Within DFT-r2SCAN, LiAgI2 (I-42d) is found to have an orientation-averaged dn/dp of 28.81 10⁻³ per GPa, a highest photoelastic stress coefficient of 67.46 per TPa, a maximum acousto-optic figure of merit M2 for longitudinal waves of 41.24 10⁻¹⁵ s³/kg and a Brillouin figure (n⁷p²/ρv)_max of 428.2 10⁻⁹ m² s/kg.
Within r²SCAN+rVV10, α-Tl2TeO3 (Pban) is found to have an orientation-averaged dn/dp of 71.13 10⁻³ per GPa, a highest photoelastic stress coefficient of 55.38 per TPa, a maximum acousto-optic figure of merit M2 for longitudinal waves of 377.79 10⁻¹⁵ s³/kg and a Brillouin figure (n⁷p²/ρv)_max of 1721 10⁻⁹ m² s/kg.
Within DFT-r2SCAN, BaHgO2 (R-3m) is found to have an orientation-averaged dn/dp of 12.56 10⁻³ per GPa, a maximum acousto-optic figure of merit M2 for longitudinal waves of 7.98 10⁻¹⁵ s³/kg and a Brillouin figure (n⁷p²/ρv)_max of 224.3 10⁻⁹ m² s/kg.
Within r²SCAN+rVV10, KAlTe2 (I4/mcm) is found to have an orientation-averaged dn/dp of 46.09 10⁻³ per GPa, a highest photoelastic stress coefficient of 32.11 per TPa, a maximum acousto-optic figure of merit M2 for longitudinal waves of 69.6 10⁻¹⁵ s³/kg and a Brillouin figure (n⁷p²/ρv)_max of 1365.8 10⁻⁹ m² s/kg.
CsTeO2F (Cm) was studied in DFT-r2SCAN, where its orientation-averaged dn/dp equals 44.19 10⁻³ per GPa, its highest photoelastic stress coefficient equals 60.3 per TPa and its maximum acousto-optic figure of merit M2 for longitudinal waves equals 68.76 10⁻¹⁵ s³/kg.
CsScSn2O6 (C2/m) was studied in r²SCAN+rVV10, where its orientation-averaged dn/dp equals 2.54 10⁻³ per GPa, its highest photoelastic stress coefficient equals 9.9 per TPa, its maximum acousto-optic figure of merit M2 for longitudinal waves equals 1.43 10⁻¹⁵ s³/kg and its Brillouin figure (n⁷p²/ρv)_max equals 49.8 10⁻⁹ m² s/kg.
Within r²SCAN+rVV10, BiPO4 (P21/m) is found to have an orientation-averaged dn/dp of 9.16 10⁻³ per GPa, a highest photoelastic stress coefficient of 26.5 per TPa, a maximum acousto-optic figure of merit M2 for longitudinal waves of 30.32 10⁻¹⁵ s³/kg and a Brillouin figure (n⁷p²/ρv)_max of 373.8 10⁻⁹ m² s/kg.
Within r²SCAN+rVV10, Ba2NH (R-3m) is found to have an orientation-averaged dn/dp of 30.47 10⁻³ per GPa, a highest photoelastic stress coefficient of 69 per TPa, a maximum acousto-optic figure of merit M2 for longitudinal waves of 72.1 10⁻¹⁵ s³/kg and a Brillouin figure (n⁷p²/ρv)_max of 3686.3 10⁻⁹ m² s/kg.
Within r²SCAN+rVV10, KICl4 (I4/mcm) is found to have an orientation-averaged dn/dp of 50.58 10⁻³ per GPa, a highest photoelastic stress coefficient of 78.1 per TPa, a maximum acousto-optic figure of merit M2 for longitudinal waves of 192.33 10⁻¹⁵ s³/kg and a Brillouin figure (n⁷p²/ρv)_max of 1131.2 10⁻⁹ m² s/kg.
Within r²SCAN+rVV10, CsTlO (C2/m) is found to have an orientation-averaged dn/dp of 29.19 10⁻³ per GPa, a highest photoelastic stress coefficient of 26.8 per TPa, a maximum acousto-optic figure of merit M2 for longitudinal waves of 44.3 10⁻¹⁵ s³/kg and a Brillouin figure (n⁷p²/ρv)_max of 416 10⁻⁹ m² s/kg.
Within DFT-r2SCAN, CaSbS2Br (Pnma) is found to have an orientation-averaged dn/dp of 40.14 10⁻³ per GPa, a highest photoelastic stress coefficient of 47.62 per TPa, a maximum acousto-optic figure of merit M2 for longitudinal waves of 111.38 10⁻¹⁵ s³/kg and a Brillouin figure (n⁷p²/ρv)_max of 3688.2 10⁻⁹ m² s/kg.
Within r²SCAN+rVV10, ZnIn2I4 (P21) is found to have an orientation-averaged dn/dp of 124.46 10⁻³ per GPa, a maximum acousto-optic figure of merit M2 for longitudinal waves of 617.8 10⁻¹⁵ s³/kg and a Brillouin figure (n⁷p²/ρv)_max of 6061.3 10⁻⁹ m² s/kg.
Rb2HgO2 (I4/mmm) was studied in DFT-r2SCAN, where its orientation-averaged dn/dp equals 16.47 10⁻³ per GPa, its highest photoelastic stress coefficient equals 10.35 per TPa, its maximum acousto-optic figure of merit M2 for longitudinal waves equals 11.16 10⁻¹⁵ s³/kg and its Brillouin figure (n⁷p²/ρv)_max equals 169.4 10⁻⁹ m² s/kg.
Within r²SCAN+rVV10, BaCaTe2 (R-3m) is found to have an orientation-averaged dn/dp of 19.95 10⁻³ per GPa, a highest photoelastic stress coefficient of 15.5 per TPa, a maximum acousto-optic figure of merit M2 for longitudinal waves of 17.56 10⁻¹⁵ s³/kg and a Brillouin figure (n⁷p²/ρv)_max of 567.1 10⁻⁹ m² s/kg.
Within DFT-r2SCAN, K2HgO2 (I4/mmm) is found to have an orientation-averaged dn/dp of 13.97 10⁻³ per GPa, a highest photoelastic stress coefficient of 9.89 per TPa and a maximum acousto-optic figure of merit M2 for longitudinal waves of 10 10⁻¹⁵ s³/kg.
TeO2 (P212121) was studied in r²SCAN+rVV10, where its orientation-averaged dn/dp equals 20.86 10⁻³ per GPa, its maximum acousto-optic figure of merit M2 for longitudinal waves equals 56.6 10⁻¹⁵ s³/kg and its Brillouin figure (n⁷p²/ρv)_max equals 1063.1 10⁻⁹ m² s/kg.
CsRbCl2F2 (I4mm) was studied in r²SCAN+rVV10, where its orientation-averaged dn/dp equals 20.66 10⁻³ per GPa, its highest photoelastic stress coefficient equals 38.8 per TPa and its maximum acousto-optic figure of merit M2 for longitudinal waves equals 30.73 10⁻¹⁵ s³/kg.
Within r²SCAN+rVV10, Cs2MgH4 (Pnma) is found to have an orientation-averaged dn/dp of 34.79 10⁻³ per GPa, a highest photoelastic stress coefficient of 7.1 per TPa, a maximum acousto-optic figure of merit M2 for longitudinal waves of 16.81 10⁻¹⁵ s³/kg and a Brillouin figure (n⁷p²/ρv)_max of 191 10⁻⁹ m² s/kg.
Within r²SCAN+rVV10, Tl3PO3S (P63) is found to have an orientation-averaged dn/dp of 110.16 10⁻³ per GPa, a maximum acousto-optic figure of merit M2 for longitudinal waves of 461.4 10⁻¹⁵ s³/kg and a Brillouin figure (n⁷p²/ρv)_max of 2728.6 10⁻⁹ m² s/kg.
Sr2MgO2F2 (I4/mmm) was studied in DFT-r2SCAN, where its orientation-averaged dn/dp equals 2.44 10⁻³ per GPa, its highest photoelastic stress coefficient equals 1.72 per TPa, its maximum acousto-optic figure of merit M2 for longitudinal waves equals 0.42 10⁻¹⁵ s³/kg and its Brillouin figure (n⁷p²/ρv)_max equals 24.2 10⁻⁹ m² s/kg.
Within r²SCAN+rVV10, Tl3NbSe4 (I-43m) is found to have an orientation-averaged dn/dp of 72.33 10⁻³ per GPa, a maximum acousto-optic figure of merit M2 for longitudinal waves of 280.3 10⁻¹⁵ s³/kg and a Brillouin figure (n⁷p²/ρv)_max of 2326.6 10⁻⁹ m² s/kg.
LiBeP (F-43m) was studied in r²SCAN+rVV10, where its orientation-averaged dn/dp equals 1.36 10⁻³ per GPa, its highest photoelastic stress coefficient equals 18.98 per TPa, its maximum acousto-optic figure of merit M2 for longitudinal waves equals 5.30 10⁻¹⁵ s³/kg and its Brillouin figure (n⁷p²/ρv)_max equals 499 10⁻⁹ m² s/kg.
Within DFT-r2SCAN, NaHSe (P21/m) is found to have an orientation-averaged dn/dp of 25.79 10⁻³ per GPa, a highest photoelastic stress coefficient of 84.36 per TPa and a maximum acousto-optic figure of merit M2 for longitudinal waves of 28.7 10⁻¹⁵ s³/kg.
KNa2BN2 (I4/mmm) was studied in DFT-r2SCAN, where its orientation-averaged dn/dp equals 1.16 10⁻³ per GPa, its maximum acousto-optic figure of merit M2 for longitudinal waves equals 0.40 10⁻¹⁵ s³/kg and its Brillouin figure (n⁷p²/ρv)_max equals 86.8 10⁻⁹ m² s/kg.